compound  case  theory  remark  share of the assigned vibration in the band [%]
hydroxylated α-cristobalite SiO2(101) (single silanols, 4.9 OH/nm²)  band of the skeletal bend at N bonded to two C and Zr (mixed with the Zr-N stretch of N bonded to two C and Zr; one mode per cell) at the reacting site after the step Hf-O-H* + Zr(NMe2)4 → Hf-O-Zr(NMe2)3* + HNMe2 (earlier: HfCl4 binds at O-H and loses Cl as HCl, then H2O replaces the grafted group's Cl with OH, releasing HCl (three times)), 1.6 nm² surface cell  r2SCAN+rVV10  the product may have lower forms  28